Simulation summary

Compound, Symmetry, System, Method, Remark, Result
CaCs2Cl2I2, "I4/mmm, no. 139", "tellurium incorporated on the chlorine sublattice, 1 in 10", r²SCAN, -, total spin moment ms of the cell 1 μ_B; maximum local spin moment 0.574 μ_B
Al2Ga6P3As5, "Pm, no. 6", "neutral aluminum on the phosphorus site (site 1 of 3), 32-atom cell", HSE, "doubtful: the k-mesh, or the interpolation on it, may be too coarse", total spin moment ms of the cell 0.000 μ_B; maximum local spin moment 0.000 μ_B
delafossite InCuO2, "R-3m, no. 166", "ruthenium incorporated on the copper sublattice, 1 in 7", GGA-PBEsol, -, total spin moment ms of the cell 3.074 μ_B; maximum local spin moment 1.595 μ_B
IrLiF6, "R-3, no. 148", "magnesium incorporated on the lithium sublattice, 1 in 4", r2SCAN+D3(BJ), -, total spin moment ms of the cell 7 μ_B; maximum local spin moment 1.036 μ_B
K2AuBi, Cmcm, "Ge substituting for Bi, 1 in 8", r2SCAN+D3(BJ)-ATM, -, total spin moment ms of the cell 1 μ_B; maximum local spin moment 0.223 μ_B
cubic SnBaO3, "Pm-3m, no. 221", "phosphorus incorporated on the tin sublattice, 1 in 8", GGA-PBEsol, doubtful, total spin moment ms of the cell 0.346 μ_B; maximum local spin moment 0.037 μ_B
Cr4AgZnSe8, I-4m2, "I substituting for Se (next to 1 Ag and 3 Cr), 1 in 16", HISS, -, total spin moment ms of the cell 23.1 μ_B; maximum local spin moment 3.196 μ_B
Mg2C3, "Pnnm, no. 58", "nickel incorporated on the magnesium sublattice, 12.5% Ni", WC, "doubtful: the moment doesn't fit the electron count, so bands are partly filled on this k-mesh", total spin moment ms of the cell 1.839 μ_B; maximum local spin moment 1.057 μ_B
KCuSe, P63/mmc, "neutral Cu-on-Se antisite, 24-atom cell", AM05, doubtful, total spin moment ms of the cell 0.450 μ_B; maximum local spin moment 0.045 μ_B
HfSiO4, I41/amd, "Fe substituting for Si, 1 in 8", r2SCAN+rVV10, -, total spin moment ms of the cell 4 μ_B; maximum local spin moment 3.048 μ_B
ScSi2TaO8, "I-4, no. 82", "neutral vacancy on the silicon sublattice (site 1 of 2), 48-atom cell", r²SCAN, -, total spin moment ms of the cell 4 μ_B; maximum local spin moment 0.774 μ_B
H8CdCuO4Cl4, "P-1, no. 2", "neutral vacancy on the oxygen sublattice (3-fold site), 36-atom cell", vdW-DF-cx, -, total spin moment ms of the cell 2 μ_B; maximum local spin moment 0.538 μ_B
MnBaS2O8, "R-3, no. 148", "neutral native manganese interstitial, 36-atom cell", r2SCAN+rVV10, -, total spin moment ms of the cell 20 μ_B; maximum local spin moment 4.442 μ_B
2Ha-TaSe2, -, "ruthenium incorporated on the tantalum sublattice, 1 in 8", HSEsol, "doubtful: the cells may be in different spin or electronic states, so their differences needn't come from the stated change", total spin moment ms of the cell 3.006 μ_B; maximum local spin moment 0.322 μ_B
AgInTe2, I-42d, "Pb substituting for In, 1 in 8", r2SCAN+rVV10, doubtful, total spin moment ms of the cell 0.500 μ_B; maximum local spin moment 0.063 μ_B
SiGe, P-6m2, "neutral Ge vacancy (site 1 of 3), 36-atom cell", LDA, doubtful, total spin moment ms of the cell 0.004 μ_B
Al2Ga3In2P7, "R3m, no. 160", "germanium incorporated on the aluminum sublattice (site 1 of 2), 16.7% Ge", GGA-PBEsol, doubtful, total spin moment ms of the cell 0.250 μ_B; maximum local spin moment 0.037 μ_B
Bi3FeBa4O12, "Im-3m, no. 229", "neutral vacancy on the oxygen sublattice (next to 2 Bi), 40-atom cell", HSE12, doubtful, total spin moment ms of the cell 8.992 μ_B
NiMgN, "P42/mmc, no. 131", "manganese incorporated on the magnesium sublattice, 1 in 8", HSE, doubtful, total spin moment ms of the cell 2.995 μ_B; maximum local spin moment 3.824 μ_B
TaKN2, "I-42d, no. 122", "neutral vacancy on the tantalum sublattice, 32-atom cell", r²SCAN, -, total spin moment ms of the cell 5 μ_B; maximum local spin moment 0.766 μ_B
CrF5, Pbcm, "V substituting for Cr, 1 in 4", rVV10, -, total spin moment ms of the cell 3 μ_B; maximum local spin moment 0.819 μ_B
Lu2Si2O7, "P41212, no. 92", "neutral vacancy on the silicon sublattice, 44-atom cell", PBEsol+SOC, -, total spin moment ms of the cell 1.998 μ_B; maximum local spin moment 0.712 μ_B; maximum absolute m_orb over all atomic sites 0.007 μ_B
ZrS3, "P21/m, no. 11", "calcium incorporated on the zirconium sublattice, 1 in 8", GGA-PBEsol, -, total spin moment ms of the cell 1.999 μ_B; maximum local spin moment 0.206 μ_B
Pt3FeY2Ge4, "P-4m2, no. 115", "neutral yttrium on the platinum site (4-fold site), 30-atom cell", optB88-vdW, doubtful, total spin moment ms of the cell 4.759 μ_B
CdHg2Zn2Te5, P1, "Sn substituting for Zn (site 2 of 2), 1 in 6", GGA-PBEsol, doubtful, total spin moment ms of the cell 0.222 μ_B; maximum local spin moment 0.034 μ_B
BaSi2, P4332, "Cr substituting for Si, 1 in 16", GGA-PBEsol, doubtful, total spin moment ms of the cell 4 μ_B
PrTeCl, P4/nmm, "Se substituting for Cl, 12.5% Se", HSE, "doubtful: the k-mesh, or the interpolation on it, may be too coarse", total spin moment ms of the cell 16.25 μ_B
Sr3As2, "C2/m, no. 12", "selenium incorporated on the arsenic sublattice, 1 in 14", B1WC, doubtful, total spin moment ms of the cell 1 μ_B
In6PAs5, "R3, no. 146", "neutral arsenic on the indium site (site 4 of 4), 48-atom cell", r2SCAN+D4, -, total spin moment ms of the cell 0.000 μ_B; maximum local spin moment 0.000 μ_B
zircon-type VLuO4, "I41/amd, no. 141", "sodium incorporated on the vanadium sublattice, 1 in 6", r2SCAN+rVV10, -, total spin moment ms of the cell 4 μ_B; maximum local spin moment 0.777 μ_B
tetragonal GaAgS2, -, "molybdenum incorporated on the gallium sublattice, 1 in 10", r2SCAN+D3(BJ), -, total spin moment ms of the cell 1 μ_B; maximum local spin moment 0.628 μ_B
La2SeF2Cl2, "R-3m, no. 166", "neutral vacancy on the lanthanum sublattice, 28-atom cell", r2SCAN+D3(BJ)-ATM, "doubtful: the cell, or its vacuum, may be too small for this result", total spin moment ms of the cell 1 μ_B; maximum local spin moment 0.676 μ_B